| compound | space group | case | theory | result |
|---|---|---|---|---|
| MoV₂O₈ | #2 | NSP calculation | r2SCAN+rVV10 | mass density 3.75 g cm⁻³; cohesive energy per atom 5.82 eV atom⁻¹ |
| Ca₃Ba₂O₅ | #143 | - | r2SCAN meta-GGA | mass density 4.57 g cm⁻³; formation energy with respect to competing phases 75 meV per atom; cohesive energy per atom 5.41 eV atom⁻¹ |
| AlIn₂AsP₂ | #36 | - | r2SCAN+rVV10 | mass density 4.46 g cm⁻³; formation energy with respect to competing phases 32 meV per atom; cohesive energy per atom 3.65 eV atom⁻¹ |
| VTiAs₂ | #11 | - | DFT (PBEsol) | mass density 6.51 g cm⁻³; formation energy with respect to competing phases 56 meV per atom; N(E_F) 1.04 per eV per atom |
| WZrTe₄ | #8 | - | r2SCAN+rVV10 | mass density 7.66 g cm⁻³; formation energy with respect to competing phases 73 meV per atom; cohesive energy per atom 4.58 eV atom⁻¹; N(E_F) 0.31 per eV per atom |
| NiSrC | #12 | - | r2SCAN meta-GGA | mass density 5.16 g cm⁻³; formation energy with respect to competing phases 217 meV per atom; cohesive energy per atom 4.63 eV atom⁻¹; N(E_F) 0.30 per eV per atom |
| Rh₂Si₃Bi | #11 | - | r2SCAN meta-GGA | mass density 7.65 g cm⁻³; formation energy with respect to competing phases 249 meV per atom; cohesive energy per atom 4.85 eV atom⁻¹; N(E_F) 0.24 per eV per atom |
| SnSiO₄ | #60 | - | r2SCAN+rVV10 | mass density 6.01 g cm⁻³; formation energy with respect to competing phases 32 meV per atom; cohesive energy per atom 5.75 eV atom⁻¹ |
| PtMn₂SrTe₆ | #164 | - | r2SCAN meta-GGA | mass density 6.63 g cm⁻³; formation energy with respect to competing phases 130 meV per atom; cohesive energy per atom 3.40 eV atom⁻¹; N(E_F) 0.33 per eV per atom |
| SnHgCs₂Te₄ | #121 | - | r2SCAN+rVV10 | mass density 5.86 g cm⁻³; formation energy with respect to competing phases -23 meV per atom; cohesive energy per atom 2.70 eV atom⁻¹ |
| Y2CoTi2N5 | Immm | - | r2SCAN meta-GGA | mass density 5.63 g cm⁻³; cohesive energy per atom 6.13 eV atom⁻¹; N(E_F) 0.127 per eV per atom |
| In₂GeO₂ | #11 | - | r2SCAN meta-GGA | mass density 5.04 g cm⁻³; formation energy with respect to competing phases 126 meV per atom; cohesive energy per atom 3.98 eV atom⁻¹ |
| NiTaB | #62 | - | revTPSS | mass density 12.94 g cm⁻³; N(E_F) 0.09 per eV per atom |
| Sc₂BiF₃ | #63 | - | r2SCAN+rVV10 | mass density 5.15 g cm⁻³; formation energy with respect to competing phases 150 meV per atom; cohesive energy per atom 5.26 eV atom⁻¹; N(E_F) 0.18 per eV per atom |
| CoCuRbO₂ | #4 | - | r2SCAN+U | mass density 4.15 g cm⁻³; formation energy with respect to competing phases 99 meV per atom |
| SrN₂ (strontium diazenide) | #139 | - | r2SCAN meta-GGA | mass density 4.15 g cm⁻³; formation energy with respect to competing phases -185 meV per atom; cohesive energy per atom 4.45 eV atom⁻¹ |
| CrIn₂O₃ | #193 | - | r2SCAN+U | mass density 6.39 g cm⁻³; formation energy with respect to competing phases 362 meV per atom; N(E_F) 0.26 per eV per atom |
| MoO (molybdenum monoxide) | #164 | NSP calculation | r2SCAN meta-GGA | mass density 7.19 g cm⁻³; cohesive energy per atom 5.61 eV atom⁻¹; N(E_F) 0.213 per eV per atom |
| AgGaSn | F-43m | no spin | r2SCAN+rVV10 | mass density 7.49 g cm⁻³; cohesive energy per atom 3.10 eV atom⁻¹; N(E_F) 0.289 per eV per atom |
| Cu₈GeSi₃O₁₆ | #21 | - | r2SCAN+U | mass density 5.30 g cm⁻³; formation energy with respect to competing phases 44 meV per atom |
| Al₃BiTe₆ | #14 | - | r2SCAN+rVV10 | mass density 4.97 g cm⁻³; formation energy with respect to competing phases -5 meV per atom; cohesive energy per atom 3.35 eV atom⁻¹ |
| Ni₄MoP | #62 | - | r2SCAN meta-GGA | mass density 8.86 g cm⁻³; N(E_F) 0.973 per eV per atom |
| MgB₂C₂ | #58 | - | r2SCAN+rVV10 | mass density 2.54 g cm⁻³; formation energy with respect to competing phases -113 meV per atom; cohesive energy per atom 6.19 eV atom⁻¹ |
| Mo2Fe3Si | P4332 | - | r2SCAN meta-GGA | mass density 8.40 g cm⁻³; formation energy with respect to competing phases 30 meV per atom; cohesive energy per atom 5.16 eV atom⁻¹; N(E_F) 0.42 per eV per atom |
| Mn₃ScSi | #12 | - | r2SCAN meta-GGA | mass density 5.28 g cm⁻³; formation energy with respect to competing phases 127 meV per atom; cohesive energy per atom 3.96 eV atom⁻¹; N(E_F) 0.65 per eV per atom |
| Mn₄Ca₃SrO₁₂ | #26 | - | r2SCAN+U | mass density 4.91 g cm⁻³ |
| TiLu₄N₅ | #87 | - | r2SCAN meta-GGA | mass density 10.95 g cm⁻³; formation energy with respect to competing phases 69 meV per atom; cohesive energy per atom 6.57 eV atom⁻¹; N(E_F) 0.19 per eV per atom |
| SnGa₄O₈ | #12 | NSP calculation | r2SCAN+rVV10 | mass density 5.86 g cm⁻³; cohesive energy per atom 5.04 eV atom⁻¹ |
| HfY₂H₇ | #164 | - | r2SCAN meta-GGA | mass density 6.40 g cm⁻³; formation energy with respect to competing phases 39 meV per atom; cohesive energy per atom 3.74 eV atom⁻¹; N(E_F) 0.15 per eV per atom |
| InPdF₅ | #52 | - | r2SCAN meta-GGA | mass density 5.31 g cm⁻³; formation energy with respect to competing phases 53 meV per atom; cohesive energy per atom 3.71 eV atom⁻¹ |
| Ga2TaO5 | Pnnm | - | r2SCAN meta-GGA | mass density 6.34 g cm⁻³; formation energy with respect to competing phases 149 meV per atom; cohesive energy per atom 5.79 eV atom⁻¹ |
| NaVSO₄F₂ | #11 | - | r2SCAN+U | mass density 2.83 g cm⁻³; formation energy with respect to competing phases 44 meV per atom |